Calculated properties

At the DFT-r2SCAN level, an O atom (bonded to 3 In and 1 Ga at 1.95 to 2.39 Å) in amorphous indium-gallium oxide (2:1 In:Ga) (defect-free, melt-quenched sample 2) (remark: such values missed their lab check; a learned potential made the glass) shows a ¹⁷O QCC (C_Q) of 2.63 MHz and an EFG tensor asymmetry of 0.59.
According to DFT-PBEsol, N substituting for Au in an off-center position in purple plague [Fm-3m] (remark: not checked against measurements) has a formation energy relative to the most stable N site in the extreme Au-rich limit, where a native defect has zero formation energy of 0.66 eV, a formation energy relative to the most stable N site in the extreme Al-rich limit, where a native defect has zero formation energy of 0.00 eV and a formation energy above that of the most favorable N site, for chemical potentials at the middle of their allowed range of 0.00 eV.
According to r²SCAN+rVV10, atomic H adsorbed on fluorinated α-Al2O3(1-102), with 8.2 terminal F and 8.2 bridging F per nm² (surface concentration 0.82E14 cm-2) (remark: the surface is metastable, as it has a lower form) has a Bader net charge on the adsorbed molecule or its fragments of 0.02 e, a VL shift upon adsorption of -0.03 eV and an unsigned net spin moment of the adsorbate by Hirshfeld population analysis of 0.90 μB.
At the ωB97X-D3(BJ) level, gaseous c-C4H8⁺ (doublet, cation of: cyclobutane) shows a minimum Hirshfeld charge on a single CH$_2$ group of 0.22 e, a most positive Hirshfeld charge on a single CH$_2$ group of 0.28 e, a lowest Hirshfeld spin population among the CH$_2$ groups of 0.22 and a max Hirshfeld ρ$_{spin}$ on one CH$_2$ group of 0.28.